First-principles data

| Compound | Symmetry | Functional | E_form [eV per atom] |
|---|---|---|---|
| LiF3 | R-3m | hybrid DFT (HSE06) | -1.15 |